Computed values

tetragonal ordered GaAs0.25Sb0.75 in #115, neutral antisite antimony on the gallium sublattice (next to 2 As and 2 Sb), 32-atom cell, chemical potentials of the pure elements
functional: PET-OMAD-S (machine-learned potential)
E_form: 1.38 eV

trigonal Bi2Zn2Ba in #164, (10-11) surface, slab thickness = 7.2 Å
functional: DFT (PBEsol)
conduction band minimum below the vacuum level: 3.65 eV

tetragonal AlNb4B in #124, (101) surface, slab thickness = 7.7 Å
functional: HSE06 hybrid DFT
work function φ: 3.77 eV

hexagonal Na2K in #194
functional: HSE06 hybrid DFT
DOS near EF (about ±0.4 eV): 0.504 states/eV per atom

La2AgAl7 in P-4m2, neutral La interstitial, 30-atom cell
functional: HSE06 hybrid DFT
DOS near EF (about ±0.4 eV): 0.349 states/eV per atom

double perovskite OsLiBa2O6
functional: r2SCAN meta-GGA
DOS near EF (about ±0.4 eV): 0.557 states/eV per atom

orthorhombic CuTaGe in #62
functional: PET-OMAD-S (machine-learned potential)
Hill-averaged shear modulus GH: 63.86 GPa
VRH-averaged elastic modulus E: 169.9 GPa
Hill-averaged Poisson ratio: 0.330
aggregate compressional wave velocity VP: 4.546 km/s
transverse acoustic velocity vT in polycrystalline form: 2.288 km/s
Debye temperature from elastic constants: 314.1 K

Sb3Te2Se2 in C2/m, S substituting for Te, 25% S
functional: optB86b-vdW
DOS near EF (about ±0.4 eV): 0.356 states/eV per atom

trigonal Zr4S2Se5Te in #156, antimony incorporated on the tellurium sublattice, site fraction 1/4
functional: DFT-LDA
DOS near EF (about ±0.4 eV): 0.223 states/eV per atom

rhombohedral ordered In0.75Ga0.25P in #160, neutral vacancy on the phosphorus sublattice (site 3 of 8), periodic cell with 48 atoms
functional: HSE06 hybrid DFT
remark: doubtful
total magnetic moment per cell: 1 μ_B

monoclinic NiCoRu in #12
functional: DFT (PBEsol)
DOS near EF (about ±0.2 eV): 1.411 states/eV per atom
spin polarization near the Fermi level: -2.77 %
Hill-averaged shear modulus GH: 141.3 GPa
VRH-averaged elastic modulus E: 358.6 GPa
maximum spin magnetic moment on a single atom: 1.083 μ_B
Hill-averaged Poisson ratio: 0.269

Heusler InCu2Gd, (110) surface, slab thickness = 7.0 Å
functional: HSE06 hybrid DFT
calculated E_gap: 0.00 eV